DFT results

r2SCAN run on triclinic Mg2V2O7 finished: mean Bader charge on magnesium atoms = 1.78 e, mean Bader charge on vanadium atoms = 2.31 e, mean Bader charge on oxygen atoms = -1.17 e